crystal	case	method	remark	result
formation of Ru(C2H5)I(CO)4 from Ru(CO)4 and CH3CH2I by gas-phase oxidative addition	-	PBE0-D3(BJ)//ωB97X-D3(BJ)	the same calculation in ωB97M-V missed its lab check on activation energies; backside and radical paths weren't searched	activation enthalpy at 298 K (from separated reactants, singlet path) 47.6 kJ/mol
Ir4 cluster adsorbed on clean IrO2(110)	without surface reaction	r2SCAN+rVV10	this method missed its lab check; may include a change of the surface itself; the thin slab distorts	energy of the heaped or upright form less the flat-lying form 0.79 eV
non-crystalline Al2SiO5	reaction Al-O + H2O → Al-OH + H-O of one molecule with one Al-O bond, scission of a representative 1.8 Å bond, with 4 O around the attacked aluminum and 3 Al around the leaving oxygen, whose other bonds lie 123° and 127° from it	rev-vdW-DF2 on r2SCAN+rVV10 geometries	barely checked against measurements; a learned potential made the glass; other bonds change too; probably about 0.2 eV too low, to judge by coupled cluster on molecules; the search is unsure in glasses with a metal; the attacked bond doesn't fully break	transition-state energy (relative to the free gas and the empty glass) 1.82 eV; activation barrier (from the molecule's lowest state beside the bond) 0.94 eV
reaction IrCp(CO)* → Ir(Cp)* + CO* on Ir(111)	-	r2SCAN+rVV10//rev-vdW-DF2	the same calculation in rev-vdW-DF2 missed its lab check	activation barrier from the adsorbed reactant 0.03 eV